Relaxed structures from a DFT study of interstitial H near the interface of HfO2 on GaN(0001)

They can include metastable forms and reference structures, such as a clean host or a free molecule. Learned potentials proposed many of the starting structures, and made any amorphous part.

A periodic cell (Ga75H5Hf36N75O73, charge +1), relaxed in HSE06:
264
Lattice="11.4785 0 0 -0.4415 11.47 0 0.3635 -0.1144 23.3649" pbc="T T T"
N 6.722 0.42 0.089
N 8.954 2.597 0.084
N 5.779 3.372 0.081
N 2.57 3.974 0.116
N 4.893 6.381 0.122
N 10.253 7.869 0.098
N 0.997 10.248 0.116
N 0.576 1.584 0.187
N 10.981 4.716 0.154
N 1.837 7.019 0.153
N 7.002 8.632 0.207
N 4.167 9.34 0.218
N 8.014 5.631 0.27
N 9.333 10.922 0.334
N 3.67 0.973 0.367
Ga 4.375 4.565 0.725
Ga 0.556 8.426 0.708
Ga 8.821 9.074 0.729
Ga 8.487 0.839 0.79
Ga 10.739 2.903 0.826
Ga 7.548 3.784 0.782
Ga 1.263 5.255 0.81
Ga 9.839 6.105 0.827
Ga 5.844 10.075 0.847
Ga 2.8 10.591 0.77
Ga 5.393 1.621 0.877
Ga 2.25 2.194 0.901
Ga 6.637 6.855 0.946
Ga 3.556 7.602 0.901
Ga -0.333 11.382 0.991
N 4.449 4.57 2.72
N 0.518 8.388 2.709
N 8.887 9.13 2.726
N 8.473 0.758 2.754
N 5.384 1.536 2.806
N 2.275 2.252 2.834
N 10.683 2.996 2.792
N 7.58 3.81 2.754
N 1.363 5.311 2.768
N 9.783 6.096 2.78
N 6.67 6.851 2.849
N 3.583 7.616 2.823
N 5.831 9.972 2.798
N 2.735 10.662 2.761
N -0.369 11.409 2.886
Ga 6.717 0.269 3.428
Ga 3.615 0.973 3.407
Ga 8.906 2.53 3.407
Ga 5.802 3.33 3.393
Ga 2.703 4.053 3.402
Ga 11.089 4.795 3.41
Ga 8.025 5.583 3.425
Ga 4.894 6.329 3.427
Ga 1.802 7.1 3.397
Ga 10.23 7.89 3.38
Ga 7.135 8.661 3.409
Ga 4.063 9.414 3.404
Ga 0.988 10.135 3.424
Ga 9.315 10.908 3.409
Ga 0.511 1.741 3.462
N 5.813 3.304 5.35
N 6.71 0.234 5.371
N 3.612 0.984 5.359
N 0.507 1.753 5.401
N 8.905 2.52 5.372
N 2.717 4.057 5.362
N 11.099 4.81 5.375
N 8.019 5.587 5.379
N 4.918 6.347 5.374
N 1.822 7.107 5.361
N 10.224 7.881 5.353
N 7.138 8.644 5.366
N 4.055 9.4 5.363
N 0.963 10.154 5.379
N 9.332 10.921 5.365
Ga 8.47 0.731 6.008
Ga 5.38 1.507 5.966
Ga 2.285 2.261 5.976
Ga 10.667 3.031 6.018
Ga 7.581 3.798 5.988
Ga 4.485 4.566 5.987
Ga 1.389 5.326 5.994
Ga 9.788 6.1 5.997
Ga 6.684 6.867 5.997
Ga 3.591 7.623 5.992
Ga 0.504 8.377 6.005
Ga 8.898 9.146 6.012
Ga 5.816 9.916 5.996
Ga 2.732 10.67 5.992
Ga 11.102 11.429 5.99
N 11.543 -0.026 7.948
N 5.393 1.491 7.911
N 2.289 2.262 7.925
N 7.592 3.792 7.945
N 4.501 4.565 7.935
N 5.812 9.907 7.948
N 2.727 10.674 7.941
N 8.474 0.716 7.965
N 10.678 3.032 7.994
N 1.396 5.328 7.963
N 9.787 6.097 7.969
N 6.681 6.871 7.962
N 3.59 7.621 7.958
N 0.5 8.38 7.967
N 8.898 9.151 7.975
Ga 3.629 0.996 8.533
Ga 5.815 3.267 8.53
Ga 2.739 4.04 8.532
Ga 6.698 0.211 8.578
Ga 0.543 1.74 8.581
Ga 8.9 2.497 8.568
Ga 11.113 4.828 8.592
Ga 8.004 5.591 8.554
Ga 4.914 6.35 8.586
Ga 1.83 7.116 8.589
Ga 10.211 7.885 8.61
Ga 7.132 8.656 8.623
Ga 4.052 9.406 8.585
Ga 0.953 10.18 8.552
Ga 9.36 10.923 8.63
N 6.706 0.198 10.529
N 3.651 1.008 10.462
N 8.898 2.477 10.545
N 5.826 3.249 10.468
N 2.771 4.031 10.473
N 7.992 5.589 10.515
N 4.037 9.414 10.544
N 0.947 10.195 10.49
N 0.573 1.754 10.56
N 11.125 4.834 10.605
N 4.889 6.348 10.562
N 1.807 7.114 10.576
N 10.207 7.884 10.586
N 7.122 8.67 10.582
N 9.382 10.925 10.605
Ga 7.559 3.778 11.028
Ga 2.373 2.265 11.116
Ga 10.681 3.011 11.052
Ga 4.529 4.521 11.108
Ga 1.477 5.278 11.104
Ga 9.753 6.114 11.131
Ga 6.67 6.89 11.142
Ga 0.492 8.451 11.107
Ga 2.716 10.717 11.078
Ga 11.588 -0.03 11.242
Ga 8.447 0.666 11.159
Ga 5.402 1.481 11.163
Ga 3.573 7.654 11.176
Ga 8.882 9.154 11.323
Ga 5.777 9.935 11.254
O 10.597 2.787 12.905
O 7.626 3.808 12.925
O 4.777 4.196 12.945
O 2.02 5.268 12.927
H 8.885 9.153 12.886
O 2.505 11.035 12.862
O 5.383 1.278 12.972
O 2.495 2.411 13.02
H 8.778 5.158 12.95
O 9.293 5.988 13.005
O 6.441 6.883 12.997
O 0.627 8.623 12.985
O 0.332 0.069 13.114
O 8.306 0.622 13.088
O 3.395 7.872 13.061
O 5.655 9.919 13.12
Hf 8.842 2.454 13.925
Hf 1.549 7.058 13.882
Hf 0.684 1.912 13.972
Hf 6.331 5.088 14.11
Hf 3.921 0.827 14.169
Hf 5.145 8.055 14.172
Hf 3.266 4.305 14.301
Hf 1.234 10.201 14.334
O 4.659 6.051 14.595
Hf 6.871 11.094 14.614
O 11.41 6.045 14.688
O 6.812 9.02 14.992
O 1.869 0.801 15.142
O 9.08 4.082 15.075
O 1.443 3.415 15.182
Hf 9.44 6.201 15.153
O 3.088 10.465 15.165
O 10.457 1.803 15.34
O 3.948 2.533 15.444
O 2.397 5.888 15.408
O 7.745 1.723 15.511
O 7.436 6.254 15.533
O 1.481 8.288 15.462
O 5.57 0.393 15.554
O 6.012 4.083 15.803
O -0.145 10.146 15.805
O 8.536 10.751 15.865
O 4.296 8.386 16.096
O 9.674 7.951 16.245
Hf 0.69 4.955 16.326
Hf 10.731 0.172 16.676
Hf 6.008 2.217 16.723
Hf 7.827 8.912 16.686
Hf 9.365 3.122 16.925
O 9.961 5.317 16.89
Hf 4.185 10.386 16.865
Hf 2.533 2.212 17.05
Hf 2.986 7.121 16.981
Hf 0.027 8.591 17.202
O 6.223 10.176 17.16
O 4.645 5.852 17.303
O 2.41 4.338 17.357
Hf 6.664 5.454 17.436
O 0.838 1.23 17.54
O 0.763 6.609 17.47
O 7.541 3.454 17.59
O 11.34 3.638 17.625
O 3.553 0.521 17.713
O 6.925 7.493 17.874
O 2.07 8.909 17.854
O 9.803 1.431 18.028
O 4.421 2.833 18.1
O 10.626 10.201 18.193
O 6.118 0.929 18.362
O 8.187 9.588 18.684
Hf 3.808 4.738 18.805
Hf 10.375 5.614 18.913
O 8.412 5.801 18.856
O 4.416 9.851 18.857
O 3.07 6.726 19.048
O 10.51 7.642 19.112
Hf 11.534 2.267 19.205
O 5.852 4.855 19.248
Hf 6.369 10.579 19.191
O 2.129 2.734 19.325
Hf 4.33 1.154 19.634
O 10.061 3.702 19.664
Hf 7.873 7.593 19.726
Hf 2.858 8.911 19.721
Hf 9.643 10.485 19.959
O 11.409 0.564 20.305
O 8.357 0.17 20.445
O 6.42 8.914 20.444
O 2.339 10.693 20.375
O 5.546 2.509 20.697
O 5.712 0.069 20.752
O 1.378 5.114 20.751
O 1.363 7.891 20.864
O 3.906 4.704 20.958
O 9.044 8.723 20.97
O 10.085 5.892 21.075
O 4.001 7.905 21.126
Hf 6.151 4.41 21.165
O 6.878 6.46 21.185
O 2.954 1.479 21.324
O 11.677 2.849 21.297
O 7.925 3.415 21.285
Hf 10.85 7.835 21.3
O 11.148 9.871 21.256
Hf 2.141 3.342 21.448
Hf 7.095 1.35 21.512
Hf 2.639 6.436 21.456
Hf 1.446 -0.064 21.623
Hf 9.995 3.911 21.698
Hf 5.77 8.023 22.086
H 8.272 5.756 22.646
H 3.984 0.962 22.716
H 9.805 10.807 22.691

A periodic cell (Ga75H5Hf36N75O73, net moment 1 μB), relaxed in HSE06:
264
Lattice="11.4785 0 0 -0.4415 11.47 0 0.3635 -0.1144 23.3649" pbc="T T T"
N 6.71 0.412 0.09
N 8.943 2.589 0.091
N 5.769 3.362 0.083
N 2.559 3.963 0.115
N 4.884 6.369 0.117
N 1.823 7.011 0.143
N 10.237 7.862 0.107
N 0.984 10.24 0.116
N 0.563 1.575 0.194
N 10.97 4.707 0.159
N 6.984 8.623 0.21
N 4.154 9.332 0.214
N 8 5.623 0.274
N 9.319 10.914 0.333
N 3.659 0.965 0.368
Ga 4.364 4.556 0.721
Ga 0.544 8.417 0.706
Ga 8.802 9.067 0.727
Ga 8.474 0.831 0.791
Ga 10.728 2.895 0.831
Ga 7.536 3.775 0.784
Ga 1.254 5.247 0.804
Ga 9.825 6.095 0.828
Ga 5.828 10.066 0.843
Ga 2.788 10.583 0.767
Ga 5.381 1.613 0.878
Ga 2.239 2.186 0.9
Ga 6.621 6.847 0.945
Ga 3.546 7.594 0.888
Ga -0.347 11.372 0.991
N 4.437 4.563 2.717
N 0.506 8.382 2.705
N 8.872 9.126 2.724
N 8.46 0.752 2.754
N 5.371 1.532 2.808
N 2.263 2.246 2.832
N 10.67 2.99 2.794
N 7.566 3.804 2.754
N 1.351 5.305 2.762
N 9.769 6.09 2.78
N 6.657 6.845 2.847
N 3.572 7.61 2.813
N 5.817 9.967 2.796
N 2.723 10.658 2.758
N -0.382 11.403 2.884
Ga 6.704 0.263 3.429
Ga 3.602 0.968 3.411
Ga 8.892 2.525 3.409
Ga 5.788 3.326 3.398
Ga 2.692 4.047 3.402
Ga 11.078 4.79 3.409
Ga 8.011 5.577 3.427
Ga 4.88 6.322 3.426
Ga 1.792 7.094 3.393
Ga 10.217 7.885 3.376
Ga 7.121 8.655 3.408
Ga 4.049 9.408 3.401
Ga 0.976 10.13 3.421
Ga 9.301 10.903 3.41
Ga 0.501 1.735 3.463
N 10.211 7.879 5.345
N 6.696 0.233 5.371
N 3.597 0.983 5.361
N 0.498 1.75 5.4
N 8.889 2.519 5.37
N 5.797 3.304 5.353
N 2.704 4.054 5.357
N 11.086 4.807 5.369
N 8.005 5.583 5.377
N 4.905 6.341 5.37
N 1.812 7.104 5.352
N 7.123 8.64 5.363
N 4.042 9.399 5.357
N 0.951 10.152 5.372
N 9.32 10.92 5.362
Ga 8.457 0.73 6.01
Ga 5.366 1.506 5.973
Ga 2.273 2.264 5.988
Ga 10.654 3.027 6.017
Ga 7.566 3.796 5.995
Ga 4.466 4.564 5.999
Ga 1.377 5.323 5.992
Ga 9.775 6.098 5.996
Ga 6.671 6.862 6
Ga 3.581 7.621 5.989
Ga 0.494 8.374 5.999
Ga 8.885 9.144 6.008
Ga 5.802 9.914 5.995
Ga 2.717 10.669 5.995
Ga 11.091 11.425 5.993
N 11.534 -0.029 7.945
N 5.378 1.493 7.914
N 2.276 2.272 7.935
N 7.573 3.792 7.95
N 4.476 4.565 7.945
N 1.381 5.33 7.948
N 3.588 7.623 7.946
N 0.492 8.379 7.949
N 5.8 9.909 7.944
N 2.713 10.676 7.942
N 8.461 0.718 7.963
N 10.663 3.024 7.981
N 9.772 6.097 7.96
N 6.669 6.867 7.962
N 8.884 9.154 7.964
Ga 3.612 0.999 8.542
Ga 5.793 3.272 8.546
Ga 6.685 0.214 8.578
Ga 0.529 1.739 8.587
Ga 8.887 2.499 8.572
Ga 2.709 4.056 8.574
Ga 11.102 4.823 8.587
Ga 7.995 5.59 8.562
Ga 4.901 6.348 8.596
Ga 1.824 7.115 8.583
Ga 10.204 7.889 8.601
Ga 7.121 8.655 8.619
Ga 4.04 9.407 8.584
Ga 0.939 10.171 8.564
Ga 9.35 10.923 8.628
N 6.695 0.203 10.524
N 3.633 1.013 10.468
N 8.881 2.478 10.546
N 5.797 3.26 10.478
N 2.714 4.069 10.514
N 7.977 5.589 10.527
N 1.827 7.133 10.54
N 4.032 9.426 10.538
N 0.929 10.178 10.496
N 0.559 1.749 10.561
N 11.088 4.817 10.567
N 4.884 6.347 10.57
N 10.191 7.894 10.555
N 7.111 8.669 10.573
N 9.373 10.93 10.596
Ga 7.542 3.781 11.046
Ga 2.356 2.282 11.124
Ga 10.668 3.011 11.05
Ga 4.487 4.527 11.146
Ga 9.738 6.113 11.112
Ga 6.661 6.89 11.141
Ga 0.481 8.41 11.139
Ga 2.694 10.714 11.079
Ga 11.583 -0.037 11.248
Ga 8.438 0.667 11.151
Ga 5.388 1.486 11.169
Ga 1.396 5.349 11.219
Ga 3.571 7.663 11.167
Ga 5.77 9.939 11.244
Ga 8.878 9.154 11.307
O 10.612 2.808 12.914
O 7.56 3.718 12.92
H 8.867 9.184 12.87
O 2.511 11.011 12.868
O 5.392 1.241 12.975
O 2.511 2.346 13.026
O 4.819 4.189 12.973
O 2.197 5.213 12.986
O 9.57 6.158 13.022
O 6.494 6.861 13.004
O 0.678 8.691 12.992
O 0.333 0.087 13.12
O 8.319 0.62 13.077
H 10.542 6.032 13.142
O 3.411 7.855 13.054
O 5.671 9.905 13.107
Hf 1.526 7.007 13.817
Hf 8.837 2.468 13.898
Hf 0.708 1.925 13.978
Hf 6.403 5.057 14.088
Hf 3.911 0.813 14.159
Hf 5.149 8.026 14.169
Hf 1.228 10.185 14.337
Hf 3.362 4.347 14.391
O 4.702 6.05 14.608
Hf 6.864 11.092 14.579
O 11.408 5.979 14.75
O 6.797 9.021 14.995
O 8.995 4.092 15.066
O 1.865 0.805 15.167
O 1.487 3.405 15.214
Hf 9.408 6.178 15.177
O 3.078 10.459 15.18
O 10.449 1.828 15.355
O 2.393 5.908 15.444
O 5.577 0.363 15.549
O 7.732 1.725 15.493
O 3.985 2.489 15.479
O 7.423 6.269 15.547
O 1.409 8.263 15.47
O 5.986 4.086 15.79
O 11.293 10.154 15.78
O 8.516 10.753 15.864
O 4.287 8.385 16.092
O 9.657 7.935 16.256
Hf 0.702 4.94 16.357
Hf 10.715 0.179 16.669
Hf 5.99 2.207 16.696
Hf 7.814 8.916 16.684
Hf 9.342 3.112 16.91
O 9.912 5.27 16.909
Hf 4.185 10.391 16.867
Hf 2.519 2.192 17.04
Hf 2.975 7.146 16.975
Hf 0.009 8.592 17.147
O 6.213 10.148 17.184
O 4.637 5.861 17.31
O 2.417 4.321 17.373
Hf 6.657 5.45 17.439
O 0.674 6.588 17.536
O 0.824 1.213 17.55
O 7.514 3.442 17.579
O 11.332 3.615 17.623
O 3.536 0.507 17.721
O 6.941 7.484 17.882
O 2.043 8.899 17.854
O 9.786 1.426 18.033
O 4.415 2.826 18.113
O 10.621 10.189 18.181
O 6.091 0.907 18.346
O 8.184 9.588 18.689
Hf 3.805 4.743 18.805
Hf 10.359 5.606 18.913
O 8.386 5.763 18.875
O 4.398 9.831 18.86
O 3.052 6.725 19.051
Hf 11.522 2.257 19.203
O 10.341 7.631 19.163
Hf 6.356 10.564 19.199
O 2.121 2.706 19.333
O 5.843 4.852 19.25
Hf 4.324 1.168 19.618
O 10.06 3.697 19.672
Hf 7.92 7.589 19.712
Hf 2.835 8.907 19.717
Hf 9.636 10.478 19.953
O 11.392 0.559 20.309
O 8.346 0.17 20.444
O 6.421 8.896 20.432
O 2.316 10.681 20.379
O 5.7 0.07 20.748
O 5.545 2.511 20.693
O 1.367 5.093 20.734
O 1.322 7.869 20.843
O 3.897 4.704 20.96
O 9.015 8.757 21.024
O 10.078 5.877 21.1
O 3.98 7.904 21.132
Hf 6.151 4.413 21.162
O 6.888 6.455 21.186
O 11.149 9.863 21.246
O 2.951 1.467 21.333
O 11.674 2.836 21.305
O 7.92 3.409 21.291
Hf 10.812 7.835 21.313
Hf 2.137 3.329 21.44
Hf 2.614 6.429 21.437
Hf 7.084 1.345 21.511
Hf 1.431 -0.066 21.622
Hf 9.99 3.902 21.702
Hf 5.769 8.008 22.064
H 8.261 5.745 22.649
H 3.972 0.956 22.716
H 9.787 10.796 22.689

A periodic cell (Ga75H5Hf36N75O73, charge -1), relaxed in HSE06:
264
Lattice="11.4785 0 0 -0.4415 11.47 0 0.3635 -0.1144 23.3649" pbc="T T T"
N 6.719 0.416 0.088
N 8.952 2.595 0.094
N 5.779 3.369 0.087
N 2.569 3.967 0.117
N 4.892 6.378 0.124
N 1.834 7.019 0.143
N 10.245 7.867 0.109
N 0.992 10.246 0.119
N 0.57 1.583 0.2
N 10.978 4.714 0.162
N 6.993 8.629 0.214
N 4.163 9.34 0.219
N 8.007 5.631 0.28
N 9.329 10.92 0.334
N 3.667 0.972 0.369
Ga 4.373 4.563 0.721
Ga 0.553 8.422 0.705
Ga 8.812 9.072 0.728
Ga 8.483 0.838 0.791
Ga 10.735 2.903 0.83
Ga 7.547 3.781 0.784
Ga 1.263 5.253 0.802
Ga 9.833 6.1 0.83
Ga 5.836 10.071 0.845
Ga 2.795 10.59 0.768
Ga 5.391 1.619 0.875
Ga 2.247 2.194 0.902
Ga 6.628 6.855 0.948
Ga 3.555 7.601 0.889
Ga -0.337 11.379 0.992
N 4.445 4.57 2.72
N 0.514 8.388 2.707
N 8.881 9.131 2.727
N 8.469 0.758 2.756
N 5.38 1.537 2.807
N 2.271 2.253 2.836
N 10.678 2.997 2.797
N 7.575 3.81 2.757
N 1.359 5.312 2.763
N 9.778 6.096 2.783
N 3.579 7.616 2.817
N 5.827 9.973 2.8
N 2.73 10.664 2.761
N 6.666 6.851 2.851
N -0.374 11.409 2.888
Ga 6.712 0.269 3.432
Ga 3.61 0.975 3.413
Ga 8.901 2.531 3.414
Ga 5.797 3.332 3.399
Ga 2.698 4.055 3.405
Ga 11.086 4.797 3.413
Ga 8.021 5.583 3.432
Ga 4.889 6.329 3.43
Ga 1.798 7.1 3.399
Ga 10.225 7.89 3.382
Ga 7.131 8.661 3.414
Ga 4.058 9.414 3.404
Ga 0.983 10.134 3.427
Ga 9.309 10.907 3.416
Ga 0.507 1.742 3.467
N 10.219 7.883 5.349
N 6.705 0.238 5.373
N 3.605 0.989 5.363
N 0.504 1.757 5.404
N 8.898 2.525 5.375
N 5.806 3.31 5.354
N 2.709 4.062 5.36
N 11.093 4.814 5.372
N 8.015 5.589 5.38
N 4.915 6.348 5.373
N 1.817 7.109 5.359
N 7.135 8.645 5.37
N 4.051 9.405 5.358
N 0.958 10.155 5.377
N 9.328 10.923 5.368
Ga 8.466 0.736 6.017
Ga 5.375 1.512 5.975
Ga 2.28 2.272 5.993
Ga 10.662 3.037 6.03
Ga 7.575 3.804 6.004
Ga 4.473 4.57 6.001
Ga 1.38 5.328 6.007
Ga 9.783 6.103 6.011
Ga 6.683 6.866 6.012
Ga 3.588 7.626 5.994
Ga 0.497 8.378 6.016
Ga 8.897 9.145 6.025
Ga 5.812 9.919 6.001
Ga 2.725 10.673 5.999
Ga 11.099 11.432 5.999
N 11.542 -0.021 7.947
N 5.386 1.5 7.913
N 2.283 2.279 7.936
N 4.481 4.573 7.942
N 3.595 7.629 7.944
N 5.809 9.914 7.947
N 2.72 10.679 7.942
N 8.471 0.721 7.966
N 10.67 3.037 7.991
N 7.584 3.801 7.955
N 1.38 5.334 7.96
N 9.78 6.102 7.966
N 6.684 6.871 7.97
N 0.49 8.381 7.965
N 8.9 9.153 7.979
Ga 3.619 1.005 8.542
Ga 5.801 3.282 8.547
Ga 6.693 0.219 8.583
Ga 0.535 1.747 8.594
Ga 8.894 2.504 8.582
Ga 2.715 4.065 8.583
Ga 11.097 4.838 8.632
Ga 8.016 5.598 8.6
Ga 4.911 6.355 8.599
Ga 1.833 7.12 8.592
Ga 7.132 8.661 8.631
Ga 4.048 9.41 8.591
Ga 0.944 10.175 8.57
Ga 9.361 10.925 8.639
Ga 10.205 7.875 8.652
N 6.702 0.21 10.525
N 3.642 1.018 10.463
N 5.803 3.27 10.471
N 2.725 4.078 10.517
N 8.003 5.595 10.546
N 1.841 7.14 10.533
N 4.041 9.429 10.541
N 0.939 10.187 10.497
N 0.567 1.754 10.562
N 8.888 2.479 10.55
N 11.083 4.822 10.601
N 4.895 6.359 10.559
N 10.194 7.88 10.604
N 7.122 8.681 10.581
N 9.385 10.937 10.601
Ga 7.55 3.794 11.048
Ga 2.365 2.289 11.122
Ga 10.675 3.017 11.059
Ga 4.5 4.544 11.149
Ga 6.683 6.894 11.141
Ga 0.489 8.413 11.144
Ga 2.704 10.72 11.079
Ga 8.446 0.67 11.157
Ga 5.396 1.5 11.162
Ga 1.393 5.362 11.231
Ga 3.579 7.662 11.176
Ga 11.594 -0.029 11.256
Ga 8.89 9.157 11.329
Ga 5.778 9.946 11.254
Ga 9.759 6.118 11.353
H 0.248 6.436 12.389
O 10.617 2.803 12.921
O 7.534 3.67 12.914
H 8.858 9.247 12.886
O 2.527 11.026 12.865
O 5.388 1.276 12.965
O 2.518 2.347 13.015
O 4.86 4.249 12.971
O 2.231 5.231 12.983
O 6.39 6.912 12.98
O 0.702 8.727 12.987
O 0.351 0.104 13.126
O 8.323 0.615 13.08
O 9.165 6.202 13.106
O 3.391 7.859 13.059
O 5.66 9.939 13.112
Hf 1.461 6.993 13.809
Hf 8.834 2.469 13.892
Hf 0.729 1.946 13.982
Hf 6.495 5.123 14.07
Hf 3.924 0.83 14.153
Hf 5.112 8.047 14.168
Hf 1.245 10.196 14.331
Hf 3.427 4.402 14.398
O 4.741 6.066 14.647
Hf 6.875 11.089 14.59
O 11.418 5.951 14.749
Hf 9.429 6.179 15.031
O 6.79 9.023 14.983
O 8.945 4.099 15.054
O 1.9 0.829 15.167
O 1.516 3.415 15.219
O 3.099 10.459 15.169
O 10.458 1.849 15.365
O 2.399 5.939 15.434
O 5.583 0.378 15.542
O 7.744 1.715 15.494
O 4.012 2.513 15.475
O 1.389 8.273 15.462
O 7.435 6.319 15.589
O 6.017 4.106 15.753
O 11.312 10.192 15.774
O 8.526 10.736 15.867
O 4.278 8.394 16.116
O 9.68 7.949 16.224
Hf 0.706 4.946 16.352
Hf 10.703 0.187 16.671
Hf 6.004 2.231 16.669
Hf 7.82 8.866 16.653
Hf 9.357 3.138 16.895
O 9.938 5.241 16.886
Hf 4.198 10.402 16.86
Hf 2.523 2.208 17.02
Hf 2.977 7.145 16.983
Hf 0.001 8.598 17.11
O 6.227 10.148 17.166
O 4.649 5.869 17.319
O 2.44 4.342 17.366
Hf 6.676 5.466 17.413
O 0.839 1.21 17.548
O 0.67 6.594 17.543
O 7.522 3.45 17.568
O 11.372 3.603 17.617
O 3.54 0.517 17.713
O 6.922 7.501 17.906
O 2.047 8.893 17.854
O 9.798 1.442 18.039
O 4.429 2.831 18.105
O 10.631 10.192 18.173
O 6.097 0.908 18.331
O 8.197 9.58 18.675
Hf 3.825 4.742 18.801
Hf 10.361 5.619 18.869
O 8.389 5.774 18.852
O 4.407 9.841 18.857
O 3.057 6.72 19.068
Hf 11.531 2.259 19.191
O 5.861 4.852 19.248
O 10.323 7.636 19.169
Hf 6.372 10.563 19.176
O 2.136 2.727 19.334
Hf 4.344 1.173 19.595
O 10.08 3.718 19.657
Hf 7.935 7.595 19.706
Hf 2.842 8.91 19.708
Hf 9.648 10.473 19.942
O 11.402 0.558 20.305
O 8.36 0.171 20.432
O 6.436 8.911 20.436
O 2.316 10.677 20.376
O 5.716 0.074 20.735
O 5.559 2.513 20.689
O 1.365 5.1 20.767
O 1.328 7.873 20.843
O 3.907 4.707 20.959
O 9.021 8.767 21.031
Hf 6.165 4.416 21.147
O 10.071 5.884 21.102
O 3.992 7.918 21.134
O 6.895 6.462 21.187
O 11.157 9.863 21.245
O 2.958 1.464 21.329
O 11.682 2.835 21.3
O 7.937 3.411 21.286
Hf 10.816 7.833 21.307
Hf 2.147 3.33 21.432
Hf 2.625 6.435 21.43
Hf 7.095 1.341 21.498
Hf 1.437 -0.063 21.614
Hf 10.004 3.915 21.684
Hf 5.781 8.016 22.056
H 3.974 0.962 22.717
H 8.271 5.749 22.654
H 9.796 10.799 22.69
